Calculated properties

compound; symmetry; case; functional; work function Φ [eV]
orthorhombic Ni3Sn2; -; (0 0 1)-oriented surface, 16.4 Å thick; PW91; 4.41
MoGe2; Pnma; (100) surface, 12.6 Å film; PBE; 4.60
Ta2VC3; I4/mmm; (1 1 0)-oriented surface, 6.6 Å thick; LDA; 3.91
PdPtTe2; P2_1/m; (0 1 0)-oriented surface, 4.0 Å thick; rev-vdW-DF2; 4.63